Calculated properties

[r2SCAN+rVV10] C16H22Br6F2N2Sn (P-1): ΔEf = -0.31 eV/atom
[r²SCAN] Al2Ir2Co2MnHf (P-4m2): ΔEf = -0.74 eV/atom